| crystal | space group | theory | wavelength of the reflectance dip [nm] | reflectance at the dip [%] |
|---|---|---|---|---|
| MnIrPd6 | #225 | r2SCAN | 420 | 57 |
| YPtGa2 | #63 | r2SCAN | 460 | 46 |